Simulation summary

According to vdW-DF2, C3 Pb3 Si2 (space group Fmm2) has a mean density of states in a window of roughly ±0.2 eV centred on E$_{F}$ of 0.707 states/eV per atom.

According to BEEF-vdW, Ca3AsBrCl2 (space group P4/mmm) has a θ$_{D}$ from elastic constants of 313.9 K.

According to r2SCAN, Zr3Ni4Ge4 (space group Immm) has a lattice parameter a of 3.917 angstrom, a lattice parameter b of 6.501 angstrom, a cell parameter along the c axis of 12.93 angstrom, a density ρ of 8.057 g/cm³, a mean nearest-neighbour distance of 2.501 angstrom and a shortest Ge–neighbor distance in the first coordination shell of 2.385 angstrom.

At the PBEsol level, Al7 P6 Sb1 (space group Cm) shows a mean atomic volume of 21.5 Å³ per atom.

At the rVV10 level, F3 Ge1 H1 (space group P6$_{3}$) (at 8 gigapascals) shows a harmonic average of the effective mass of holes over crystal directions of 2.223 m₀.

According to SevenNet-l3i5 (machine-learned potential), Zn5Se4Te (space group P3m1) has an elastic stiffness constant C$_{44}$ of 15.80 GPa, an isotropic Poisson ratio (VRH) of 0.341, a longitudinal sound velocity v$_{l}$ (polycrystalline) of 3.874 km s⁻¹, a polycrystalline transverse sound velocity of 1.901 km s⁻¹ and a θ$_{D}$ from elastic constants of 217.7 K.

According to LDA, C$_{6}$H$_{12}$O$_{6}$Re$_{2}$S$_{2}$ (space group P-1) (at 8 gigapascals) has a m$_{e}$* of 1.63 m₀.

According to LDA, Sr2OsBiO6 (space group R-3) has a mean density of states in a window of roughly ±0.2 eV centred on E$_{F}$ of 0.355 states/eV per atom, a spin polarisation near the Fermi level of -13.79 % and a maximum spin magnetic moment on a single atom of 1.598 μB.

According to WC, Ga3 Sn2 (space group R-3m) has a mean density of states in a window of roughly ±0.2 eV centred on E$_{F}$ of 0.437 states/eV per atom.

According to r2SCAN+SOC, Au2 Cu1 Ni3 Sn2 (space group Pm) (uniaxial strain ∥ [100]: +1.2%) has a calculated band-gap energy of 0.00 eV.

At the PBEsol level, Ge1 Hf1 Ru1 (space group P-6m2) shows a mean atomic volume of 16.2 Å³ per atom.

According to SevenNet-l3i5 (machine-learned potential), Co1 Fe4 Ni1 Pd2 (space group I4/mmm) (+1.2% isotropic strain within the (001) plane) has a mean atomic volume of 12.7 Å³ per atom.